DFT results

In-Ga-Zn oxide (amorphous, 1:3:6 metal atomic ratio), O atom (bonded to 2 Ga and 1 Zn; 3.97 Å from the defect) at interstitial H (charge +1; as a hydroxyl; nearest metals Zn at 2.4 Å, Zn at 2.5 Å, Zn at 2.6 Å, Zn at 2.8 Å and Zn at 2.9 Å) / DFT-r2SCAN (remark: not checked against measurements; a learned potential made the glass; includes a lasting rearrangement of the glass; without the cell's charged background, about 0.2 eV higher per unit of positive charge; with the core hole its sign may differ) / initial-state ΔBE(O 1s) vs. the O mean in the defect-free film 0.29 eV / change in the atom's initial-state O 1s binding energy on introducing the defect -0.07 eV
CH3C(CH2)OH adsorbed on the Si-terminated CoSi2(111) surface / detailed balance with unit sticking on r2SCAN+rVV10//rev-vdW-DF2 (remark: the same calculation in rev-vdW-DF2 missed its lab check on binding energies) / log10 k_des(200 °C) in s⁻¹ 6.6 / log10 k_des(300 °C) in s⁻¹ 8.3 / log10 k_des(400 °C) in s⁻¹ 9.5
native oxide of tungsten, modeled as amorphous WO3 with 4.1 OH per nm², reaction RuCpEt(CO)2 → Ru(C5H5)(CO)2* + Et* (RuCpEt(CO)2 = dicarbonyl(cyclopentadienyl)(ethyl)ruthenium), supercell area 1.46 nm², p_gas = 10 Pa / transition-state theory on r2SCAN+rVV10 (remark: this method missed its lab check on sticking probabilities; from a constrained structure, not a true saddle; one patch of a glass that a learned potential made; with estimated vibrations) / log10 of the prefactor of the reaction from the adsorbed state in s⁻¹ at 250 °C 13.2 / base-10 logarithm of the unimolecular rate constant from the adsorbed state in s⁻¹ at 250 °C 5.1
an O vacancy near the interface of SiO2 on the polar faces of 4H-SiC, 5.0 Å into the amorphous SiO2 from interface 1, the Si face, (0001), of 4H-SiC against SiO2, at a site bonded to 2 Si / TASK (remark: one site in one model; shallow levels aren't counted) / stable charge state q for all Fermi levels in the 4H-SiC gap 0.00 e
cubic cobalt aluminide (CoAl) [Pm-3m], isolated [110] wire in vacuum, 0.66 nm in diameter,, modeled as a periodic Al6Co6 cell of 12 atoms / RPBE on rescaled PBEsol geometries (remark: this method missed its lab check on elements' work functions) / work function 4.21 eV
aqueous [SnCl2(OH)]⁻, trigonal pyramidal, singlet / ωB97M-V/SMD//B3LYP-D4 with no outer waters / Wiberg index for the tin–chlorine bond 0.61 / bond order between tin and coordinated OH⁻ from Wiberg analysis 0.62
reaction Zr(CH3)(Cp)* → Zr(Cp)* + CH3* on Si-terminated ZrSi2(021) (axes c < a < b) / rev-vdW-DF2 (remark: this method missed its lab check) / activation barrier relative to the adsorbed reactant 0.15 eV
gas-phase reaction Pt(MeCp)(CH3)3 → Pt(MeCp)(CH3) + C2H6 / RPBE//PBE0-D3(BJ) (remark: the same calculation in ωB97M-V missed its lab check on main-group barriers) / ΔH‡_298 (single step) 174.5 kJ/mol
monoclinic IGZO (InGaZnO4) [P2/m], O vacancy complexed with a Zn vacancy, ordered cation distribution, stable (not metastable) configuration for each charge state / HSEsol (remark: not checked against measurements) / relaxation volume ΔV_rel of the 0 charge state 0.0 Å³ / strain derivative of the formation energy in charge state 0 under tensile biaxial strain in the (001) plane -111 meV/% / strain derivative of the defect formation energy under uniaxial tension along [100], charge state 0 -72 meV/%
the reaction CH3O* → HCHO* + H* on Al-terminated θ-CuAl2(001) / rev-vdW-DF2 / d(C–H) at the transition state for the bond being cleaved 1.53 Å / imaginary frequency of the transition state (magnitude, rigid slab) 1177 1/cm / net charge on the adsorbate at the saddle point (Bader partitioning) -1.53 e / E_ZPE(TS) − E_ZPE(IS) -0.17 eV
Cu on the Ru sublattice at the Σ7 (321)[-111] symmetric tilt GB of CsCl-ordered RuAl, Ru-site substitution, d = 1.4 Å from the GB plane, GB area per solute 1.00 nm² / DFT-r2SCAN (remark: not checked against measurements) / solute segregation energy, referenced to a substitutional site in bulk RuAl (negative values favour segregation) -0.03 eV
alpha-quartz SiO2 [P3221], As on Si's site, charge 0, spin 1/2, about C2 symmetry, nucleus: Si with 4 O at 1.60 to 1.62 Å, 4.55 Å from the atom with the most spin, mean of 2 alike / PBEsol on HSE06 geometries (remark: this charge is never the stable one; the isotropic part lacks core polarization) / ²⁹Si isotropic hyperfine coupling constant 0.82 MHz / silicon-29 dipolar hyperfine coupling constant (A∥ − A_iso)/2 -0.21 MHz